Computed values

InGaZnO₄ with an amorphous structure, Zn atom (bonded to 4 O; 3.97 Å from the defect) at an O vacancy (charge 0; the missing O was bonded to 1 In, 1 Ga and 1 Zn; nearest metals In at 1.4 Å, Ga at 1.6 Å, Zn at 2.3 Å, Zn at 2.8 Å and Zn at 3.0 Å) by DFT-r2SCAN (remark: such values missed their lab check; a learned potential made the glass) => QCC C_Q for Zn-67 -26.7 MHz, EFG asymmetry parameter η 0.69